## adsorbate-free Rh (111) facet, surface Rh atom (bonded to 9 Rh, and to P of the adsorbate; 0.2 Å above the adsorbate-free surface's top heavy atom) beside intact adsorbed PH3, θ = 1.01 nm⁻²
RPBE ΔSCF on r²SCAN+rVV10 geometries results
remark: its lab check passed, but had no case like this; at best metastable, as a reacted form is lower
Rh 3d5/2 binding energy (referenced to the Fermi level, calibrated to one measured line): 307.27 eV
Rh 3d5/2 binding energy shift relative to the substrate peak: 0.05 eV